First-principles data

Se₄TeO (space group C2) | LDA | mean atomic volume 23.6 Å3/atom
Au₄Pd₄Cr (space group I4/mmm) | MACE-MPA-0 (machine-learned potential) (remark: not the ground state) | mean atomic volume 16.5 Å3/atom
In₄N₂PAs (space group P1) | r²SCAN | mean atomic volume 21.0 Å3/atom
Pt5Cu (space group Cmmm) | BEEF-vdW | mean atomic volume 15.4 Å3/atom
Sn₂Ge₃STe₄ (space group Cm) | optB86b-vdW | mean atomic volume 28.0 Å3/atom
Ti2Al5 (space group C2/m) | PBEsol | mean atomic volume 16.2 Å3/atom
Sr2RhAuC (space group P4/mmm) | PBEsol | mean atomic volume 22.3 Å3/atom
GaNi₂P (space group P2₁/c) | MACE-MPA-0 (machine-learned potential) | mean atomic volume 12.8 Å3/atom
Ag₂CuSn₃ (space group R3̄c) | PBEsol | mean atomic volume 21.1 Å3/atom
CoMo₆ (space group I4/mmm) | PBEsol | mean atomic volume 14.7 Å3/atom
TaYGe (space group P4/nmm) | r²SCAN+SOC | mean atomic volume 21.1 Å3/atom
YNi2Al2 (space group I4/mmm) | r²SCAN | mean atomic volume 16.1 Å3/atom
Ni2CuAg5Al2 (space group Pm) | PBEsol | mean atomic volume 14.7 Å3/atom
Sc₃Ca₄Li (space group Cmmm) | PBEsol | mean atomic volume 30.3 Å3/atom
BiSc₂SbO₈ (space group Immm) | MACE-MPA-0 (machine-learned potential) | mean atomic volume 12.8 Å3/atom
BiMg₄SbP₂O₁₂ (space group Amm2) | SOGGA11 | mean atomic volume 13.5 Å3/atom
MoW₈ (space group I4/mmm) | r²SCAN | mean atomic volume 15.9 Å3/atom
Ca₃PClIBr (space group Pmmm) | PBEsol | mean atomic volume 28.7 Å3/atom
Rb3LiAg2Sb2 (space group Pm) | HSE06 | mean atomic volume 35.8 Å3/atom
Pd₅AuPt₂ (space group I4/mmm) | PBEsol | mean atomic volume 14.9 Å3/atom
Mo₃VNb (space group Cmcm) | PET-MAD-S 1.6 (machine-learned potential) | mean atomic volume 15.7 Å3/atom
Co₂MnGe (space group Cmmm) | PET-OMat-S (machine-learned potential) | mean atomic volume 11.9 Å3/atom
Tl₂CaBr₄ (space group C2/m) | PBEsol | mean atomic volume 33.2 Å3/atom
AgAu₈Pd₂ (space group C2/m) | r²SCAN | mean atomic volume 17.0 Å3/atom